PBEsol on r²SCAN geometries run on Ir in Fm-3m, Bi migration by the vacancy mechanism, on Ir's site, paired with a vacancy of Ir (remark: the same calculation in r2SCAN missed its lab check on differences between solutes) finished: E_a for diffusion, equilibrium c_v = 3.80 eV, activation energy of diffusion at a fixed vacancy concentration = 1.96 eV
RPBE on r²SCAN geometries run on orthorhombic NiSi (nickel monosilicide) in Pnma, No. 62, Sc diffusion by exchange with a vacancy, Ni-substitutional, in a pair with V_Ni, axes chosen so that c > a > b, rich limits at Δμ_i = 0 or zero vacancy formation energy, whichever is reached first, without other compounds (remark: the same calculation in r2SCAN missed its lab check; an upper bound; diffusion in real samples may be far faster) finished: activation energy of diffusion with equilibrium vacancies, Ni-rich = 3.19 eV, activation energy of diffusion with equilibrium vacancies, Si-rich = 2.26 eV
RPBE on r²SCAN geometries run on orthorhombic TiSi2 (titanium disilicide) in Cmcm, No. 63, Ag diffusion by exchange with a vacancy, on the Si site, paired with a V_Si, axes a < c < b, rich limits from the pure elements or spontaneous vacancy formation, competing phases ignored (remark: the same calculation in r2SCAN missed its lab check; diffusion in real samples may be far faster) finished: activation energy of diffusion with equilibrium vacancies, Ti-rich = 0.85 eV, activation energy of diffusion with equilibrium vacancies, Si-rich = 1.54 eV
RPBE on r²SCAN geometries run on cubic RhAl (rhodium aluminide) in Pm-3m, No. 221, Ag diffusion by exchange with a vacancy, Al sublattice, paired with V_Al, rich limits at the elemental references or the onset of spontaneous vacancy formation, other compounds not considered (remark: the same calculation in r2SCAN missed its lab check; diffusion in real samples may be far faster) finished: activation energy of diffusion with equilibrium vacancies, Rh-rich = 2.40 eV, activation energy of diffusion with equilibrium vacancies, Al-rich = 3.98 eV
PBEsol on r²SCAN geometries run on ZrC in Fm-3m, Na migration by the vacancy mechanism, on Zr's site, paired with a vacancy of Zr, rich limits set by the pure elements or spontaneous vacancies, ignoring other compounds (remark: the same calculation in r2SCAN missed its lab check; diffusion in real samples may be far faster) finished: activation energy of diffusion with equilibrium vacancies, Zr-rich = 9.99 eV, activation energy of diffusion with equilibrium vacancies, C-rich = 9.02 eV
PBEsol on r²SCAN geometries run on trigonal W2C (tungsten hemicarbide) in P-31m, No. 162, Mn diffusion by exchange with a vacancy, W sublattice, paired with V_W, rich limits at the elemental references or the onset of spontaneous vacancy formation, other compounds not considered (remark: the same calculation in r2SCAN missed its lab check; a lower path may be missing; diffusion in real samples may be far faster) finished: activation energy of diffusion with equilibrium vacancies, W-rich = 4.34 eV, activation energy of diffusion with equilibrium vacancies, C-rich = 4.23 eV
optB86b-vdW on r²SCAN geometries run on TaN in P-62m, Mg migration by the vacancy mechanism, on Ta's site, paired with a vacancy of Ta, rich limits set by the pure elements or spontaneous vacancies, ignoring other compounds (remark: the same calculation in r2SCAN missed its lab check; may not be converged with the cell's size; diffusion in real samples may be far faster) finished: activation energy of diffusion with equilibrium vacancies, Ta-rich = 7.17 eV, activation energy of diffusion with equilibrium vacancies, N-rich = 4.48 eV
RPBE on r²SCAN geometries run on cubic Mo3Al in Pm-3n, No. 223, Co diffusion by exchange with a vacancy, Mo sublattice, paired with V_Mo, rich limits at the elemental references or the onset of spontaneous vacancy formation, other compounds not considered (remark: the same calculation in r2SCAN missed its lab check; an upper bound; diffusion in real samples may be far faster) finished: activation energy of diffusion with equilibrium vacancies, Mo-rich = 5.41 eV, activation energy of diffusion with equilibrium vacancies, Al-rich = 5.10 eV
RPBE on r²SCAN geometries run on cubic AuAl2 (gold dialuminide) in Fm-3m, No. 225, K diffusion by exchange with a vacancy, Al sublattice, paired with V_Al, rich limits at the elemental references or the onset of spontaneous vacancy formation, other compounds not considered (remark: the same calculation in r2SCAN missed its lab check; may not be converged with the cell's size; diffusion in real samples may be far faster) finished: activation energy of diffusion with equilibrium vacancies, Au-rich = 0.64 eV, activation energy of diffusion with equilibrium vacancies, Al-rich = 1.27 eV
PBEsol on r²SCAN geometries run on ScAl in Pm-3m, In migration by the vacancy mechanism, starting from In on Sc's site and a vacancy of Sc, whose lowest pair has In moved to Al's site, rich limits set by the pure elements or spontaneous vacancies, ignoring other compounds (remark: the same calculation in r2SCAN missed its lab check; the whole cell distorts, so it may depend on the cell's size; an upper bound; diffusion in real samples may be far faster) finished: activation energy of diffusion with equilibrium vacancies, Sc-rich = 2.71 eV, activation energy of diffusion with equilibrium vacancies, Al-rich = 1.77 eV
DFT (r2SCAN) run on cubic ZrN (zirconium(III) nitride) in Fm-3m, No. 225, Be diffusion by exchange with a vacancy, Zr sublattice, paired with V_Zr, rich limits at the elemental references or the onset of spontaneous vacancy formation, other compounds not considered (remark: this method missed its lab check; diffusion in real samples may be far faster) finished: activation energy of diffusion with equilibrium vacancies, Zr-rich = 5.09 eV, activation energy of diffusion with equilibrium vacancies, N-rich = 2.87 eV
DFT (r2SCAN) run on Ti5Si3 in P63/mcm, Cr migration by the vacancy mechanism, on Ti's site, paired with a vacancy of Ti, rich limits set by the pure elements or spontaneous vacancies, ignoring other compounds (remark: this method missed its lab check; diffusion in real samples may be far faster) finished: activation energy of diffusion with equilibrium vacancies, Ti-rich = 5.95 eV, activation energy of diffusion with equilibrium vacancies, Si-rich = 4.64 eV
PBEsol on r²SCAN geometries run on cubic HfN (hafnium(III) nitride) in Fm-3m, No. 225, Ga diffusion by exchange with a vacancy, Hf sublattice, paired with V_Hf, rich limits at the elemental references or the onset of spontaneous vacancy formation, other compounds not considered (remark: the same calculation in r2SCAN missed its lab check; diffusion in real samples may be far faster) finished: activation energy of diffusion with equilibrium vacancies, Hf-rich = 5.39 eV, activation energy of diffusion with equilibrium vacancies, N-rich = 3.49 eV
DFT (r2SCAN) run on Ta2C in P-3m1, V migration by the vacancy mechanism, on Ta's site, paired with a vacancy of Ta, rich limits set by the pure elements or spontaneous vacancies, ignoring other compounds (remark: this method missed its lab check; diffusion in real samples may be far faster) finished: activation energy of diffusion with equilibrium vacancies, Ta-rich = 8.64 eV, activation energy of diffusion with equilibrium vacancies, C-rich = 7.54 eV
optB86b-vdW on r²SCAN geometries run on cubic OsAl in Pm-3m, No. 221, Re diffusion by exchange with a vacancy, Re_Os + V_Os start, lowest-energy pair with Re on the Al site, rich limits from the elemental phases or spontaneous vacancy formation, competing phases ignored (remark: the same calculation in r2SCAN missed its lab check; an upper bound; diffusion in real samples may be far faster) finished: activation energy of diffusion with equilibrium vacancies, Os-rich = 4.07 eV, activation energy of diffusion with equilibrium vacancies, Al-rich = 3.34 eV
RPBE on r²SCAN geometries run on hexagonal MoP (molybdenum monophosphide) in P-6m2, No. 187, Ga diffusion by exchange with a vacancy, Mo sublattice, paired with V_Mo, rich limits at the elemental references or the onset of spontaneous vacancy formation, other compounds not considered (remark: the same calculation in r2SCAN missed its lab check; a structure wasn't relaxed in its final electronic state; diffusion in real samples may be far faster) finished: activation energy of diffusion with equilibrium vacancies, Mo-rich = 5.18 eV, activation energy of diffusion with equilibrium vacancies, P-rich = 3.92 eV
RPBE on r²SCAN geometries run on hexagonal WC (tungsten monocarbide) in P-6m2, No. 187, In diffusion by exchange with a vacancy, C sublattice, paired with V_C, rich limits at the elemental references or the onset of spontaneous vacancy formation, other compounds not considered (remark: the same calculation in r2SCAN missed its lab check; an upper bound; diffusion in real samples may be far faster) finished: activation energy of diffusion with equilibrium vacancies, W-rich = 4.58 eV, activation energy of diffusion with equilibrium vacancies, C-rich = 4.98 eV
RPBE on r²SCAN geometries run on orthorhombic TiSi (titanium monosilicide) in Pnma, No. 62, Al diffusion by exchange with a vacancy, substituting for Si, with an Si vacancy partner, cell setting b < c < a, rich conditions bounded by the elemental phases or by spontaneous vacancy formation, other compounds neglected (remark: the same calculation in r2SCAN missed its lab check; diffusion in real samples may be far faster) finished: activation energy of diffusion with equilibrium vacancies, Ti-rich = 3.87 eV, activation energy of diffusion with equilibrium vacancies, Si-rich = 5.35 eV
DFT (r2SCAN) run on hexagonal NbSi2 (niobium disilicide) in P6_222, No. 180, Zr diffusion by exchange with a vacancy, Nb sublattice, paired with V_Nb, rich limits at the elemental references or the onset of spontaneous vacancy formation, other compounds not considered (remark: this method missed its lab check; an upper bound; diffusion in real samples may be far faster) finished: activation energy of diffusion with equilibrium vacancies, Nb-rich = 8.71 eV, activation energy of diffusion with equilibrium vacancies, Si-rich = 7.10 eV
DFT (r2SCAN) run on orthorhombic RhSi (rhodium monosilicide) in Pnma, No. 62, Cu diffusion by exchange with a vacancy, Si-substitutional, in a pair with V_Si, axes chosen so that c > a > b, rich limits at Δμ_i = 0 or zero vacancy formation energy, whichever is reached first, without other compounds (remark: this method missed its lab check; diffusion in real samples may be far faster) finished: activation energy of diffusion with equilibrium vacancies, Rh-rich = 1.70 eV, activation energy of diffusion with equilibrium vacancies, Si-rich = 3.40 eV
optB86b-vdW on r²SCAN geometries run on hexagonal V2AlC (vanadium aluminium carbide) in P6_3/mmc, No. 194, K diffusion by exchange with a vacancy, Al-site substitutional–vacancy pair, vacancy also on the Al site (remark: the same calculation in r2SCAN missed its lab check; diffusion in real samples may be far faster) finished: activation energy of diffusion with equilibrium vacancies, referenced to bulk Al = 3.14 eV
RPBE on r²SCAN geometries run on cubic RuSi (ruthenium monosilicide) in Pm-3m, No. 221, Pt diffusion by exchange with a vacancy, Si sublattice, paired with V_Si, rich limits at the elemental references or the onset of spontaneous vacancy formation, other compounds not considered (remark: the same calculation in r2SCAN missed its lab check; an upper bound; diffusion in real samples may be far faster) finished: activation energy of diffusion with equilibrium vacancies, Ru-rich = 2.35 eV, activation energy of diffusion with equilibrium vacancies, Si-rich = 2.82 eV
PBEsol on r²SCAN geometries run on cubic RuAl (ruthenium monoaluminide) in Pm-3m, No. 221, vanadium diffusion by exchange with a vacancy, Al sublattice, paired with V_Al, rich limits at the elemental references or the onset of spontaneous vacancy formation, other compounds not considered (remark: the same calculation in r2SCAN missed its lab check; a lower, disordered structure isn't counted; a lower path may be missing; the vacancy wasn't relaxed in its final electronic state; diffusion in real samples may be far faster) finished: activation energy of diffusion with equilibrium vacancies, Ru-rich = 6.15 eV, activation energy of diffusion with equilibrium vacancies, Al-rich = 7.40 eV
DFT (r2SCAN) run on cubic W (wolfram) in Pm-3n, No. 223, Li diffusion by exchange with a vacancy, W-site substitutional–vacancy pair, vacancy also on the W site (remark: this method missed its lab check on differences between solutes) finished: E_a for diffusion, equilibrium c_v = 6.22 eV, activation energy of diffusion at a fixed vacancy concentration = 2.45 eV
DFT (r2SCAN) run on hexagonal Hf (hafnium metal) in P6_3/mmc, No. 194, Ag diffusion by exchange with a vacancy, Hf-site substitutional–vacancy pair, vacancy also on the Hf site (remark: this method missed its lab check on differences between solutes) finished: E_a for diffusion, equilibrium c_v = 3.38 eV, activation energy of diffusion at a fixed vacancy concentration = 0.85 eV
DFT (r2SCAN) run on hexagonal VN (vanadium(III) nitride) in P-6m2, No. 187, Au diffusion by exchange with a vacancy, substitutional on the V site, paired with a V vacancy, chemical potentials limited by the elemental phases or spontaneous vacancy formation, competing compounds neglected (remark: this method missed its lab check; a structure wasn't relaxed in its final electronic state; diffusion in real samples may be far faster) finished: activation energy of diffusion with equilibrium vacancies, V-rich = 6.81 eV, activation energy of diffusion with equilibrium vacancies, N-rich = 4.10 eV
PBEsol on r²SCAN geometries run on TiC in Fm-3m, Ge migration by the vacancy mechanism, on C's site, paired with a vacancy of C, rich limits set by the pure elements or spontaneous vacancies, ignoring other compounds (remark: the same calculation in r2SCAN missed its lab check; diffusion in real samples may be far faster) finished: activation energy of diffusion with equilibrium vacancies, Ti-rich = 2.49 eV, activation energy of diffusion with equilibrium vacancies, C-rich = 3.16 eV
optB86b-vdW on r²SCAN geometries run on cubic NbC (niobium(IV) carbide) in Fm-3m, No. 225, Ti diffusion by exchange with a vacancy, Nb sublattice, paired with V_Nb, rich limits at the elemental references or the onset of spontaneous vacancy formation, other compounds not considered (remark: the same calculation in r2SCAN missed its lab check; diffusion in real samples may be far faster) finished: activation energy of diffusion with equilibrium vacancies, Nb-rich = 8.65 eV, activation energy of diffusion with equilibrium vacancies, C-rich = 8.53 eV
RPBE on r²SCAN geometries run on cubic Cu (copper) in Fm-3m, No. 225, Sb diffusion by exchange with a vacancy, Cu-site substitutional–vacancy pair, vacancy also on the Cu site (remark: the same calculation in r2SCAN missed its lab check on differences between solutes) finished: E_a for diffusion, equilibrium c_v = 1.36 eV, activation energy of diffusion at a fixed vacancy concentration = 0.39 eV
RPBE on r²SCAN geometries run on hexagonal Ti2AlC in P6_3/mmc, No. 194, K diffusion by exchange with a vacancy, Al-site substitutional–vacancy pair, vacancy also on the Al site (remark: the same calculation in r2SCAN missed its lab check; a structure wasn't relaxed in its final electronic state; diffusion in real samples may be far faster) finished: activation energy of diffusion with equilibrium vacancies, referenced to bulk Al = 3.23 eV
DFT (r2SCAN) run on orthorhombic ZrSi2 (zirconium disilicide) in Cmcm, No. 63, Nb diffusion by exchange with a vacancy, on Zr's site, paired with a Zr vacancy, axes c < a < b, rich limits from the pure elements or spontaneous vacancy formation, competing phases ignored (remark: this method missed its lab check; diffusion in real samples may be far faster) finished: activation energy of diffusion with equilibrium vacancies, Zr-rich = 8.27 eV, activation energy of diffusion with equilibrium vacancies, Si-rich = 6.68 eV
optB86b-vdW on r²SCAN geometries run on orthorhombic Ni2Si (dinickel silicide) in Pnma, No. 62, Li diffusion by exchange with a vacancy, Ni-substitutional, in a pair with V_Ni, axes chosen so that c > a > b, rich limits at Δμ_i = 0 or zero vacancy formation energy, whichever is reached first, without other compounds (remark: the same calculation in r2SCAN missed its lab check; diffusion in real samples may be far faster) finished: activation energy of diffusion with equilibrium vacancies, Ni-rich = 2.37 eV, activation energy of diffusion with equilibrium vacancies, Si-rich = 1.56 eV